Simulation summary

- MgIrGa (Pnma): PBEsol net magnetization 0.00 Bohr magnetons per atom
- orthorhombic Ba3AlO3NH2 (Pnma): r²SCAN+rVV10 net magnetization 0.00 Bohr magnetons per atom
- In2GaAs3 (P3m1): r²SCAN+rVV10 net magnetization 0.00 Bohr magnetons per atom
- monoclinic Ge2TeSe (P2/m): r2SCAN net magnetization 0.00 Bohr magnetons per atom
- cubic Ba2PbO3 (P213): r2SCAN net magnetization 0.00 Bohr magnetons per atom
- tetragonal Fe4CoGa4 (I4/mmm): r2SCAN net magnetization 1.28 Bohr magnetons per atom
- Sc24Mg8B32F3 (P3m1): r2SCAN (remark: the magnetic order is undecided) net magnetization 0.01 Bohr magnetons per atom
- trigonal Mg3B14C6N8 (P-3): r2SCAN net magnetization 0.00 Bohr magnetons per atom
- triclinic Co6O12H5 (P-1): r²SCAN+U net magnetization 0.00 Bohr magnetons per atom
- orthorhombic Ti4Cd3ZnB7 (Cmcm): r2SCAN net magnetization 0.00 Bohr magnetons per atom
- rhombohedral Ba2Sr2NiFeMo2O12 (R-3m): r2SCAN net magnetization 0.10 Bohr magnetons per atom
- Zn4As2Se (I-42d): r²SCAN+rVV10 net magnetization 0.00 Bohr magnetons per atom